formula, system, functional, remark, result
α-cristobalite SiO₂(101) surface with 4.9 single silanol groups per nm², "band of the Si-O stretch of OH bonded to Si (mixed with the motion of the slab's own bonds; bend of OH bonded to Si; 2 modes per cell) at the reacting site before the step O-SiMe3* + ZnEt2 → O-ZnEt* + SiMe3Et (earlier: SiMe3(NMe2) binds at O-H and loses NMe2 as HNMe2), computational cell 1.6 nm² in area", rev-vdW-DF2, not checked against measurements, IR intensity per cell from the dynamic dipole normal to the surface 2.6 km/mol
monoclinic hafnium dioxide, "Zr_Hf-Ti_Hf pair, charge +1, spin 1/2, about C1 symmetry, nucleus: O with 1 Ti at 1.88 Å and 2 Hf at 2.16 to 2.21 Å, 2.59 Å from the atom with the most spin", PBEsol on HSE06 geometries, -, ¹⁷O hyperfine coupling (A_xx + A_yy + A_zz)/3 -8.01 MHz; ¹⁷O dipolar hyperfine coupling T (A∥ = a_iso + 2T) -17.0 MHz; quadrupolar coupling constant χ of oxygen-17 -1.70 MHz; Voronoi spin population of the atom 0.111 electrons
otherwise H-covered Si(001)-2×1, "reaction SiH3* → SiH* + H2(g) (elimination from an adsorbed fragment; the group's H leaves with one of its own H atoms) at the two atoms of one dimer (Si-SiH3 and Si-H), 2.36 nm² cell", rev-vdW-DF2//r2SCAN+rVV10, not checked against measurements, "E_a,fwd, largest local-minimum-to-saddle rise 2.02 eV; activation energy of the reverse step, largest rise from a minimum to a saddle 0.18 eV"
clean (110)-oriented GaAs surface, "N atom (in N2, which has no bond to the surface; bonded to N; one of 2 alike) of reacted N2O (split into N2 (with no bond to the surface) and O (on Ga)), 0.74 nm⁻² coverage", r2SCAN ΔSCF on r2SCAN+rVV10 geometries, "its lab check passed, but had no case like this; other products may be lower; less sure, as electrons probably drifted into a level that the hole pulls down; a charge-transfer final state, so the main line may lie higher", BE(N 1s) relative to E_vac of the surface prior to adsorption (single-line experimental calibration) 406.20 eV